Computed values

[DD-PBE0 on HSE06 geometries] A-type lanthanum oxide, nitrogen–silicon defect pair (N_O–Si_La), charge +3, spin 1/2, on the O site with 4 La at a mean 2.39 Å, about C1 symmetry, nucleus: La with 7 O at 2.33 to 2.80 Å and 1 N at 3.01 Å, 3.01 Å from the atom with the most spin (remark: the isotropic part lacks core polarization): isotropic HFCC for lanthanum-139 = -16.8 MHz, lanthanum-139 axial hyperfine parameter b (with A∥ = a + 2b) = -2.63 MHz
[PBEsol ΔSCF on r2SCAN+rVV10 geometries] hydroxyl-covered monoclinic HfO₂(001) with a bridging OH density of 7.6 × 10¹⁴ cm⁻², surface O atom (bonded to H and 2 Hf; donating an H bond to F; 0.2 Å below the adsorbate-free surface's top heavy atom) beside reacted F2 (split into 2 × F (on Hf)), 0.95 nm⁻² coverage (remark: its lab check passed, but had no case like this; other products may be lower): O 1s BE (vs. E_vac of the adsorbate-free surface, one-point calibration to experiment) = 536.73 eV, ΔBE(O 1s) vs. the substrate peak = 1.32 eV
[rev-vdW-DF2] elementary step H₂O₂_ad → 2 OH_ad on Rh(111) with an O precoverage of 11.9 × 10¹⁴ atoms/cm², periodic surface cell of 1.01 square nanometres (remark: this method missed its lab check on clean surfaces' barriers; any barrier to entering the layer is left out): E_TS − E(gas-phase reactant) = -0.23 eV
[harmonic transition-state theory on optB88-vdW//rev-vdW-DF2] the reaction CH3OH* → CH3O* + H* on Mo(110) precovered with 1.8 CH2CHCHCH2 per nm², 1.12 nm² cell (remark: the same calculation in rev-vdW-DF2 missed its lab check on clean surfaces' barriers; the layer has a lower arrangement that the search missed): log10(k_1/s⁻¹), forward step, T = 200 °C = 12.9, log10(k_1/s⁻¹), forward step, T = 300 °C = 12.9, log10(k_1/s⁻¹), forward step, T = 400 °C = 12.9, base-10 logarithm of the per-site reverse rate constant in s⁻¹ at 300 °C and unit coverages = -2.2
[r²SCAN] 4H-SiC (P63mc), Ge on Si's site next to a vacancy of C, on the hexagonal site of Si and the quasi-cubic site of C, net spin 0 μB at charge +2 and 1 μB at charge +1 (remark: this method missed its lab check): transition level ε(+/2+) measured from the VBM = 1.19 eV, transition level ε(+/2+) measured down from the CBM = 1.42 eV
[HSE06] silicon-I, tellurium–oxygen defect pair (Te_Si–Oᵢ), charge +1, spin 1/2, about Cs symmetry, nucleus: O with 2 Si at 1.60 to 1.63 Å, part of the defect, 4.02 Å from the atom with the most spin (remark: probably depends on the cell's size): smallest-magnitude principal value of the ¹⁷O hyperfine tensor = 0.53 MHz, principal component of A(¹⁷O) with the second-largest magnitude = 0.54 MHz, oxygen-17 hyperfine interaction tensor eigenvalue farthest from zero = -1.16 MHz, core-polarisation term of the isotropic ¹⁷O HFCC = 0.41 MHz
[binary-encounter-Bethe (BEB) theory on G0W0 levels//ωB97X-D3(BJ)] gaseous Mo(CO)(NO), name: carbonyl(nitrosyl)molybdenum (remark: not checked against measurements; a ground state's spin is unsure): peak electron-impact TICS = 13.7 Å², electron energy at the ionization cross section maximum = 76 eV
[HSE06 on r2SCAN geometries] non-crystalline In–Ga–Zn oxide with [In]:[Ga]:[Zn] = 3:2:1, O atom (bonded to 2 In and 1 Ga at 1.83 to 2.13 Å), undefected host, quenched structure no. 7 (remark: such values missed their lab check; a learned potential made the glass): nuclear quadrupole coupling constant C_Q of ¹⁷O = 5.46 MHz
[r2SCAN+rVV10] phosphosilicate glass (P/Si molar ratio 0.125, simulated as Si₃₂P₄O₇₄), reaction Si-O + H2S → Si-SH + H-O of one molecule with one Si-O bond, with the unreacted molecule near a typical 1.62 Å bond between the Si to be attacked (4 O neighbors) and the leaving O (2 Si neighbors, bond angle 148°) (remark: the glass is a bond-switching model): attacked-Si Bader charge = 3.27 e, QTAIM charge of the leaving O atom = -1.65 e, atoms-in-molecules (AIM) net charge of the molecule's sulfur = 0.09 e, net atomic charge of the transferred H from Bader analysis = -0.02 e
[HSE06] boron nitride (BN) (F4̄3m, No. 216), carbon–carbon defect pair (C_B–C_B), charge +1, spin 1/2, about Cs symmetry, nucleus: B with 4 N at 1.55 to 1.60 Å, 2.56 Å from the atom with the most spin, mean of 2 alike (remark: in a test radical the isotropic part was over 25% off the all-electron value): A(¹¹B) principal value (smallest in magnitude) = 3.78 MHz, principal ¹¹B hyperfine coupling constant with the second-largest absolute value = 4.54 MHz, ¹¹B principal hyperfine component A_zz (largest in magnitude) = 7.85 MHz, core-polarization correction to the ¹¹B Fermi-contact hyperfine coupling = -0.75 MHz
[r2SCAN+rVV10] wurtzite-phase Al₀.₆₇Sc₀.₃₃N (0001) layer between two grounded Ti-terminated TiN (111) contacts, 8 cation planes thick, ordered alloy with zigzag chains of the rarer cation, rock-salt TiN strained to fit the film, abrupt single-domain model, polarized from bottom to top, with one N vacancy in the layer of cation plane 3 from the bottom, one per 55 Å², neutral cell, planes counted from the interface that the polarization points away from (remark: not checked against measurements; the electrode is strained by up to 5.6%): defect-induced band shift in cation layer 1 with respect to the Fermi level = -0.12 eV, defect-induced band shift in cation layer 2 with respect to the Fermi level = -0.34 eV, defect-induced band shift in cation layer 3 with respect to the Fermi level = -0.75 eV, defect-induced band shift in cation layer 4 with respect to the Fermi level = -0.50 eV, defect-induced band shift in cation layer 5 with respect to the Fermi level = -0.39 eV, defect-induced band shift in cation layer 6 with respect to the Fermi level = -0.28 eV
[r²SCAN] ordered In₀.₅Al₀.₅P (P4̄m2, No. 115), substitutional tin impurity at the phosphorus site: Bader charge on Sn for defect charge state q = +2 = -0.50 e, Bader charge on Sn for defect charge state q = +1 = -0.86 e, Bader charge on Sn for defect charge state q = 0 = -1.07 e, Bader charge on Sn for defect charge state q = -1 = -1.22 e
[DD-r2SCAN] alpha-quartz SiO2 (P3221), vacancy of Si next to interstitial H, net spin 1 μB at charge -2 and 0 μB at charge -3, in a metastable form at charge -2 (remark: one charge is never the lowest (negative U); an unsure charge correction): ΔQ (-2/-3) = 2.44 amu^½ Å, maximum ionic displacement between the -2 and -3 charge states = 0.26 Å
[RPBE on rescaled r2SCAN geometries] Os-Al compound OsAl (Pm3̄m, No. 221), free-standing (100) slab, 1.05 nm thick,, 7 atomic planes, both outermost planes Al, [010] transport at 300 K (remark: not checked against measurements): ballistic electrical conductance per unit transverse length = 12.2 G₀/nm, area-specific ballistic conductance G_bal/A = 0.890 ×10¹⁵ S/m², ballistic conductance per unit area relative to bulk = 0.722, (σ/τ)/(σ/τ)_bulk at equal constant τ = 0.537
[HSE06 + transition-state theory with a kT/h prefactor] Si dangling bond with three O back bonds near the interface of SiO₂ on 4H-SiC{0001} polar faces, 4.6 Å into the amorphous SiO2 from interface 1, the Si face, (0001), of 4H-SiC against SiO2, total charge 0, reaction: Si-H + H2S → Si-SH + H2 (remark: one path at one site in one model; an end point may not be fully relaxed; not checked against measurements): log10(k_forward [s⁻¹]), ZPE included, at 125 °C = -11.1, log10(k_forward [s⁻¹]), ZPE included, at 400 °C = -1.1
[ωB97M-V//r2SCAN+rVV10] GaF3(01-12) at its sixfold site, reaction Ga* + 3 F* + TMEDA(g) → Ga vacancy + GaF3(TMEDA)(g) (TMEDA = tetramethylethylenediamine) at a top Ga atom (originally bonded to 6 F), 2.01 nm² cell (remark: not checked against measurements): overall reaction energy per atom removed = 2.12 eV
[PBEsol on HSE06 geometries] amorphous Al₂O₃ film on amorphous InGaZnO₄, O vacancy with added 2 H (charge +4; 1.9 Å into the amorphous InGaZnO4 from the interface; nearest its centre are Ga at 1.2 Å, O at 1.3 Å and H at 1.5 Å) in a stack (remark: atoms' shifts narrowly missed their lab check; one small model of the interface; includes a wider rearrangement of the stack; atoms move off their sites; the passivant doesn't stay bonded at the defect): In 3d ΔBE due to the defect (initial state, single atom, r = 5.1 Å from the defect centre) = 0.63 eV
[LDA on r2SCAN+rVV10 geometries] shorted metal-ferroelectric-metal structure of Pca2_1 Hf₀.₅Zr₀.₅O₂(001) with Ti-terminated TiN(111) as top and bottom electrodes, 8 cation planes thick, ordered alloy, rock-salt TiN strained to fit the film, abrupt single-domain model, polarization counted from cubic fluorite, with Ta in place of all the outermost cations and 1/2 O added for each outermost cation at its top interface, polarized toward the top interface (remark: the same calculation in HSE06 missed its lab check): n-type Schottky barrier with polarisation pointing away from the interface = 0.73 eV, electron Schottky barrier height with polarization pointing toward the interface = 0.96 eV, E_F − E_V at the interface that the polarisation points away from = 3.26 eV, Φ_p (P pointing toward the interface) = 3.03 eV
[RPBE ΔSCF on r2SCAN+rVV10 geometries] (2×2)-O_hcp/Ru(0001) at θ_O = 0.25, C atom (in C7H9; bonded to H and 2 C, and to Ru of the surface; C-C 1.43 to 1.45 Å, C-surface Ru 2.23 Å; one of 3 alike) of the adsorbed product of the step Ru(EtCp)2 → Ru(EtCp)* + EtCp*, 0.99 nm⁻² coverage (remark: not checked against measurements; the product may have lower forms): core-level C 1s binding-energy shift (relative to C bonded to H, 2 C and Ru in gaseous Ru(EtCp)2, the lower in binding energy of 2 such, after adding the adsorbate-free surface's work function) = -0.56 eV
[harmonic transition-state theory on r2SCAN+rVV10//rev-vdW-DF2] Ir(CH₂CHCH₂)(CO)₃(ads) → Ir(CH₂CHCH)(CO)₃(ads) + H(ads) on the Ir(111) surface (remark: the same calculation in rev-vdW-DF2 missed its lab check on barriers; a bond is so stretched that an adsorbate may be little more than its pieces; a ligand is bound by another atom than usual; the barrier may be far too high, as the path may not begin at the reactant's lowest pose; it probably has a faster way to split): log10(k_1/s⁻¹), forward step, T = 200 °C = 8.5, log10(k_1/s⁻¹), forward step, T = 300 °C = 9.4, log10(k_1/s⁻¹), forward step, T = 400 °C = 10.0
[RPBE//r2SCAN+rVV10] Ge(111), with one H on each top Ge atom, etch step (*Ge)SiI3 + HF(g) → *GeH + SiI3F(g) (HF breaking the last Si-Ge back bond), 1.25 nm² cell (remark: not checked against measurements): ΔE_ads prior to reaction (< 0 when bound) = -0.02 eV, ΔE_rxn with reactants and products at infinite separation = -1.32 eV, energy of the adsorbed products relative to the separated reactants = -1.16 eV, E_des of the gaseous product = -0.17 eV
[PBEsol ΔSCF on r2SCAN geometries] alpha-Al2O3 (R-3c), C on Al's site next to Ge on Al's site, charge 0, atom: C with 3 O at 1.50 to 1.51 Å and 1 Al at 2.10 Å, part of the defect (remark: such values missed their lab check; less sure, as charge may have moved towards the hole): C 1s core-level binding energy shift relative to substitutional C on the Al site in charge state +1 = -3.90 eV
[r²SCAN] InN (space group P6_3mc) doped with 4.5×10²⁰ cm⁻³ of Ge replacing 1.39% of the In atoms, neutral dopants arranged periodically, cell fixed to the undoped r2SCAN cell (remark: the same calculation in HSE06 missed its lab check): relative shift in the optical (conductivity) effective mass caused by the spin–orbit interaction (undoped host, rigid-band model, matched electron concentration) = 0.0 %
[r2SCAN+rVV10] a free-standing (011) film of 8 cation layers cut from polar orthorhombic (Pca21) ZrO2, polar axis c, with 3 H2O taken up on each face per 38 Å² cell (remark: this method missed its lab check; includes the effect of the field from its faces' net charge; the bare film is only metastable): reaction energy per H₂O taken up by the bare film (negative if exothermic) = -1.494 eV